Crystal	Case	Functional	Remark	Stable charge across the gap of amorphous InGa3Zn2O8 [e]
interstitial B near the a-Al2O3/a-InGa3Zn2O8 interface	1.4 Å into the amorphous InGa3Zn2O8 from interface 2, bonded to 4 O at charge +3, bonded to 1 Ga + 2 O at charge +1	HISS	one site in one model; shallow levels aren't counted; includes a wider rearrangement of the stack; its depth differs with its charge	3